Calculated properties

Within PBEsol, Au3CuSb4 (P2/m) is found to have a near-Fermi-level density of states (DOS, window half-width ≈ 0.4 eV) of 0.422 states/eV per atom.